We ran r2SCAN on a Si dangling bond back-bonded to three O atoms near the interface of SiO2 on Si0.75Ge0.25(001) strained to Si (3.6 Å into the amorphous SiO2 from interface 2, total charge 0, reaction: Si• + NH3 → Si-NH2 + H) (remark: one path at one site in one model; the bonds that change differ from those named; an end point may not be fully relaxed; the products have a lower arrangement; not checked against measurements) and found that its relative energy of the final state (zero: separated neutral dangling bond and NH3 gas molecule) is -0.21 eV.

When a Ge dangling bond (backed by two Ge and one O) near the interface of Al2O3 on Ge(001) (0.3 Å into the Ge from interface 2, the lower (001) face of Ge against Al2O3, total charge 0, reaction: Ge• + NH3 → Ge-NH2 + H) is calculated with LC-ωPBE (remark: one path at one site in one model; the bonds that change differ from those named; the released atom ends up bonded, not free; not checked against measurements), the relative energy of the final state (zero: separated neutral dangling bond and NH3 gas molecule) is 0.72 eV.